[LDA on r2SCAN+rVV10 geometries] free-standing (100) slab of polar orthorhombic (Pca21) HfO₂ with 6 cation layers, polar axis c, 1×2 cell, bare, doped with 1 Al for Hf and 1 F for O per 51 Å² cell, dopants in the outermost cation layer (remark: not checked against measurements): ΔE_sol per Al dopant, α-Al2O3 + HF → m-HfO₂ + H₂O = -1.560 eV per Al, vacuum-level offset of the doped film minus that of the undoped film (dopant-side face relative to the opposite face) = 0.69 eV